Simulation summary

With r2SCAN+rVV10 on r2SCAN geometries, we obtain for one impact of a neutral 35 eV Ar atom on Cl-modified Si(100) (10.2 Cl nm⁻² added to the bare p(2×2) buckled-dimer reconstruction) (incident along the normal, aimed at a point 0.1 Å from the middle of the widest gap between the top atoms, on a line that passes 0.29 Å from Cl 1.1 Å below the top and 0.60 Å from Si 3.0 Å below the top, slab at 0 K, at the moment of the greatest force on the projectile) (remark: not checked against measurements; one trajectory, not a mean) a potential energy referenced to the undisturbed surface and a distant projectile of 18.01 eV.